Computed values

Q: What does DFT-r2SCAN give for a sheet of Zr4N4Cl3Br?
A: The me* is 0.36 m_0.

Q: What does DFT (LDA) give for Li4GeS2O2 (space group #63)?
A: The me* is 0.70 m_0.